amorphous Si69La21Al10 oxide by r2SCAN+rVV10 (remark: a learned potential made the glass; this method failed its lab check; its conductivities tend to be low) => harmonic (Allen-Feldman) thermal conductivity at 100 K 0.379 W m-1 K-1, harmonic (Allen-Feldman) thermal conductivity at 150 K 0.513 W m-1 K-1, harmonic (Allen-Feldman) thermal conductivity at 200 K 0.609 W m-1 K-1, harmonic (Allen-Feldman) thermal conductivity at 250 K 0.678 W m-1 K-1, harmonic (Allen-Feldman) thermal conductivity at 400 K 0.804 W m-1 K-1, harmonic (Allen-Feldman) thermal conductivity at 500 K 0.851 W m-1 K-1
a-As29Ge22Sb10Te39 by r2SCAN+rVV10 (remark: a learned potential made the glass; this method failed its lab check; its conductivities tend to be low) => harmonic (Allen-Feldman) thermal conductivity at 600 K 0.148 W m-1 K-1
amorphous 50ZrO2-40TiO2-10BaO (mol%) by r2SCAN+rVV10 (remark: a learned potential made the glass; this method failed its lab check; its conductivities tend to be low) => harmonic (Allen-Feldman) thermal conductivity at 600 K 1.10 W m-1 K-1
an amorphous solid of 59.2% SiO2, 40.8% CaO by moles by r2SCAN+rVV10 (remark: a learned potential made the glass; this method failed its lab check; its conductivities tend to be low) => harmonic (Allen-Feldman) thermal conductivity at 100 K 0.463 W m-1 K-1, harmonic (Allen-Feldman) thermal conductivity at 150 K 0.619 W m-1 K-1, harmonic (Allen-Feldman) thermal conductivity at 200 K 0.719 W m-1 K-1, harmonic (Allen-Feldman) thermal conductivity at 250 K 0.787 W m-1 K-1, harmonic (Allen-Feldman) thermal conductivity at 400 K 0.901 W m-1 K-1, harmonic (Allen-Feldman) thermal conductivity at 500 K 0.942 W m-1 K-1
a-As21Se79 by r2SCAN+rVV10 (remark: a learned potential made the glass; this method failed its lab check; its conductivities tend to be low) => harmonic (Allen-Feldman) thermal conductivity at 100 K 0.123 W m-1 K-1, harmonic (Allen-Feldman) thermal conductivity at 150 K 0.129 W m-1 K-1, harmonic (Allen-Feldman) thermal conductivity at 200 K 0.132 W m-1 K-1, harmonic (Allen-Feldman) thermal conductivity at 250 K 0.134 W m-1 K-1, harmonic (Allen-Feldman) thermal conductivity at 400 K 0.135 W m-1 K-1, harmonic (Allen-Feldman) thermal conductivity at 500 K 0.136 W m-1 K-1
a-H4.7N51.9Si43.4 (mass density 2.8 g cm⁻³) by r2SCAN+rVV10 (remark: a learned potential made the glass; this method failed its lab check; its conductivities tend to be low) => harmonic (Allen-Feldman) thermal conductivity at 100 K 0.480 W m-1 K-1, harmonic (Allen-Feldman) thermal conductivity at 150 K 0.775 W m-1 K-1, harmonic (Allen-Feldman) thermal conductivity at 200 K 1.00 W m-1 K-1, harmonic (Allen-Feldman) thermal conductivity at 250 K 1.17 W m-1 K-1, harmonic (Allen-Feldman) thermal conductivity at 400 K 1.46 W m-1 K-1, harmonic (Allen-Feldman) thermal conductivity at 500 K 1.56 W m-1 K-1
amorphous Ta72Ga17Hf11 oxide by r2SCAN+rVV10 (remark: a learned potential made the glass; this method failed its lab check; its conductivities tend to be low) => harmonic (Allen-Feldman) thermal conductivity at 600 K 0.819 W m-1 K-1
amorphous Ti65Pb19Nb16 oxide by r2SCAN+rVV10 (remark: a learned potential made the glass; this method failed its lab check; its conductivities tend to be low) => harmonic (Allen-Feldman) thermal conductivity at 100 K 0.401 W m-1 K-1, harmonic (Allen-Feldman) thermal conductivity at 150 K 0.581 W m-1 K-1, harmonic (Allen-Feldman) thermal conductivity at 200 K 0.712 W m-1 K-1, harmonic (Allen-Feldman) thermal conductivity at 250 K 0.806 W m-1 K-1, harmonic (Allen-Feldman) thermal conductivity at 400 K 0.957 W m-1 K-1, harmonic (Allen-Feldman) thermal conductivity at 500 K 1.00 W m-1 K-1